* bulk crystalline copper acetylacetonate [Cu(acac)2], molecular crystal, space group P21/c, 2 formula units per primitive cell: r2SCAN-D4//rev-vdW-DF2 (remark: the same calculation in rev-vdW-DF2 missed its lab check on differences between like compounds; melting and decomposition are ignored; this method overstates metal-organics' vapor pressures, on average over tenfold) log10 of the 100 °C saturation vapor pressure in Pa -0.2, log10 of the 150 °C saturation vapor pressure in Pa 1.8
* N vacancy near the interface of SiO2 on Si3N4 (model 2), 4.9 Å into the amorphous Si3N4 from interface 2, at a site bonded to 3 Si: HSE (remark: one site in one model; a metastable level; not converged with the cell's size; this method missed its lab check) E(0/-1) − EV, with EV of amorphous SiO2 4.69 eV, E_CBM(a-SiO2) − ε(0/-1) 2.78 eV, E(-2/-3) − EV, with EV of amorphous Si3N4 3.15 eV, E_CBM(a-Si3N4) − ε(-2/-3) 1.30 eV, E(-2/-3) − EV, with EV of amorphous SiO2 5.76 eV, E_CBM(a-SiO2) − ε(-2/-3) 1.71 eV
* wurtzite ZnO in P63mc, As on Zn's site, net spin 1 μB at charge +2 and 0 μB at charge +1: HSE (remark: one charge is never the lowest (negative U); such values missed their lab check) Franck–Condon shift dFC in charge state +2, from the geometry of charge state +1 1.42 eV, Franck–Condon shift dFC in charge state +1, from the geometry of charge state +2 1.24 eV
* gas-phase abstraction W((CH3)3CN)2(N(CH3)2)2 + CH3 → W((CH3)3CN)2(CH3NCH2)(N(CH3)2) + CH4: PW6B95-D3(BJ)//ωB97X-D3(BJ) (remark: the same calculation in ωB97M-V missed its lab check on transition metals' reaction enthalpies) H(products) − H(reactants) at 298 K -71.9 kJ/mol
* ferroelectric Bi2O9SrTa2, Ce replacing Sr: HSE (remark: not checked against measurements) full width at half maximum of the emission band at 300 K for electron capture at charge +2 0.69 eV
* rock salt Al0.67Sc0.33N with Ti on 8.33% of the cation sites and C on 8.33% of the anion sites, stress-free, one quasi-random Al28Sc16Ti4C4N44 cell: r2SCAN+rVV10 mean atomic charge of Al from Bader analysis 2.52 e, mean atomic charge of Sc from Bader analysis 1.88 e, mean atomic charge of Ti from Bader analysis 1.97 e, mean atomic charge of N from Bader analysis -2.25 e, mean atomic charge of C from Bader analysis -2.38 e
* isolated Hf adatom on W(211): r2SCAN+rVV10 (remark: this method missed its lab check on metal adatoms; the program warned about an electronic state; the slab's magnetism may be an artefact) E_ads (vs. isolated atom, negative = bound) -7.359 eV
* amorphous indium gallium oxide with an atomic In:Ga ratio of 2:1, O atom (bonded to 3 In and 1 Ga; 2.95 Å from the defect) at an O vacancy holding one H (charge +1; as H on metal; the missing O was bonded to 1 In and 2 Ga; nearest metals Ga at 1.9 Å, Ga at 2.5 Å, In at 2.6 Å, In at 2.9 Å and Ga at 3.6 Å): r²SCAN (remark: not checked against measurements; a learned potential made the glass; without the cell's charged background, about 0.2 eV higher per unit of positive charge; with the core hole its sign may differ) initial-state O 1s binding energy relative to the average for oxygen in the defect-free film 0.54 eV, initial-state contribution to the O 1s binding energy shift, referenced to the same atom with no defect present -0.06 eV